Within DLPNO-CCSD(T)/CBS//B3LYP-D4 plus ωB97M-V/SMD solvation with no outer waters, the displacement of H₂O from [AlF₄(H₂O)₂]⁻ by F⁻ to form [AlF₅(H₂O)]²⁻ in water (remark: the same calculation in ωB97M-V/SMD missed its lab check; the method's mean absolute error on like measurements is 9.5 log units) is found to have a base-10 logarithm of the binding constant K at 25 °C of 11.0.
C₃H₂O₄²⁻ coordination to aqueous [Al(C₃H₂O₄)(H₂O)₄]⁺ forming [Al(C₃H₂O₄)₂(H₂O)₂]⁻ with loss of 2 H₂O (ligand, in any protonation state: malonate) was studied in ωB97M-V/SMD//B3LYP-D4 with 12 explicit outer waters plus a DLPNO-CCSD(T) correction found without them (remark: the same calculation in ωB97M-V/SMD missed its lab check; the method's mean absolute error on like measurements is 2.3 log units), where its base-10 logarithm of the binding constant K at 25 °C equals 8.5.
Within ωB97M-V/C-PCM//B3LYP-D4 with no outer waters, the aqueous equilibrium [Au(H2O)2]⁺ + NH2OH ⇌ [Au(NH2OH)(H2O)]⁺ + H2O (ligand, in any protonation state: hydroxylamine) (remark: the same calculation in ωB97M-V/SMD missed its lab check) is found to have a base-10 logarithm of the binding constant K at 25 °C of 10.7.
the reaction [ZrF₄(H₂O)₄] + F⁻ ⇌ [ZrF₅(H₂O)]⁻ + 3 H₂O in aqueous solution was studied in ωB97M-V/SMD//B3LYP-D4 with 12 explicit outer waters plus a DLPNO-CCSD(T) correction found without them (remark: the same calculation in ωB97M-V/SMD missed its lab check; the method's mean absolute error on like measurements is 2.3 log units), where its base-10 logarithm of the binding constant K at 25 °C equals 5.6.
Within PBE0-D3(BJ)/SMD//B3LYP-D4 with 12 explicit outer waters, the aqueous equilibrium [Ga(H2O)6]³⁺ + NH2OH ⇌ [Ga(NH2OH)(H2O)5]³⁺ + H2O (ligand, in any protonation state: hydroxylamine) (remark: the same calculation in ωB97M-V/SMD missed its lab check; the method's mean absolute error on like measurements is 2.2 log units) is found to have a base-10 logarithm of the binding constant K at 25 °C of 3.7.
Within r²SCAN-D4/SMD//B3LYP-D4 with no outer waters, the aqueous equilibrium [Bi(H2O)8]³⁺ + C2H7NO ⇌ [Bi(C2H8NO)(OH)(H2O)5]³⁺ + 2 H2O (ligand, in any protonation state: ethanolamine) (remark: the same calculation in ωB97M-V/SMD missed its lab check; the method's mean absolute error on like measurements is 8.8 log units) is found to have a base-10 logarithm of the binding constant K at 25 °C of 6.7.
Within ωB97M-V/SMD//B3LYP-D4 with no outer waters, the aqueous equilibrium [Ru(H2O)6]³⁺ + C3H4N2 ⇌ [Ru(C3H4N2)(H2O)5]³⁺ + H2O (ligand, in any protonation state: imidazole) (remark: this method missed its lab check; the method's mean absolute error on like measurements is 8.1 log units) is found to have a base-10 logarithm of the binding constant K at 25 °C of 12.0 and a standard Gibbs energy of reaction (ΔrG°) at 25 °C of -68.3 kJ/mol.
Within PBE0-D3(BJ)/SMD//B3LYP-D4 with no outer waters, C₆H₄O₂²⁻ coordination to aqueous [In(C₆H₄O₂)(H₂O)₄]⁺ forming [In(C₆H₄O₂)₂(H₂O)₂]⁻ with loss of 2 H₂O (ligand, in any protonation state: catecholate) (remark: the same calculation in ωB97M-V/SMD missed its lab check; the method's mean absolute error on like measurements is 8.8 log units) is found to have a base-10 logarithm of the binding constant K at 25 °C of 29.7.